Computed values

Task: estimate the r²SCAN+U result for tetragonal BeMnO4Si [I-4].
Answer: highest magnetic moment on any atom 4.19 μ_B, μ_0M_s 0.00 T and energetic preference for ferromagnetism over the lowest-lying alternative ordering -6 meV per magnetic atom

Task: estimate the r2SCAN result for herbertsmithite (Cl2Cu3H6O6Zn) (remark: the magnetic order is undecided).
Answer: highest magnetic moment on any atom 0.68 μ_B, μ_0M_s 0.00 T and energetic preference for ferromagnetism over the lowest-lying alternative ordering -26 meV per magnetic atom

Q: What does HSE06 give for orthorhombic AgBa2O3 [Immm]?
A: The highest magnetic moment on any atom is 0.26 μ_B and the μ_0M_s is 0.00 T.

Q: What does r²SCAN+rVV10 give for Ni2MnSe3 [P63/mmc]?
A: The highest magnetic moment on any atom is 4.20 μ_B, the μ_0M_s is 0.00 T and the energetic preference for ferromagnetism over the lowest-lying alternative ordering is -95 meV per magnetic atom.